First-principles data

- interstitial H atom near the interface of a HfO$_2$ layer on Si(001), HfO$_2$ on the lower Si(001) face, interface 2, 7.9 Å into the Si, bonded to 2 Si for q = +1, to 1 Si for q = -1: HSE06 (remark: one site in one model; its depth differs with its charge) distance from the H atom to its nearest bonded neighbor, Si, in the -1 charge state 1.689 Å